Simulation summary

Formula & Case & Functional & Remark & d(H–Cl) at the TS (bond formed) [Å] & Transition-state interatomic distance of the O–H bond broken in the reaction [Å] & Transition-state interatomic distance of the Hf–Cl bond broken in the reaction [Å] & Lower limit of the transition-state imaginary frequency [cm⁻¹] \\
\hline
amorphous SiO$_2$ with 4.1 OH/nm² & reaction O-H* + (O)2HfCl2* → (O)3HfCl* + HCl (later ligand exchange; following O-H* + HfCl4 → O-HfCl3* + HCl and then O-H* + O-HfCl3* → (O)2HfCl2* + HCl; the grafted Hf is bonded to two O and one OH of the surface), 1.45 nm² cell & r2SCAN+rVV10 & one patch of a glass that a learned potential made & 1.30 & 2.10 & 2.87 & 43 \\